Crystal; Case; Theory; Remark; Defect level (0/-1) above EV of a-Y2O3 [eV]
H_i near the a-Y2O3/a-SiO2 interface; depth of 3.9 Å in amorphous SiO2 from interface 1, 1 O neighbor(s) in charge state +1, 1 Si neighbor(s) in charge state -1; HISS; "one site in one model; a metastable level in HSE06; its depth differs with its charge; the same calculation in HSE06 missed its lab check"; 2.78